Computed values

When Co (Fm-3m) is measured, the mean surface energy is 2.282 J/m² (high temperature, near melting point). When the (110) facet of fcc Co (thickness t = 8.7 Å) is calculated with PBE, the surface energy σ is 2.4 J/m2.